Calculated properties

formula; symmetry; theory; formation energy [eV/atom]
calcium chromium arsenide CaCrAs; Pnma; r2SCAN meta-GGA; -0.82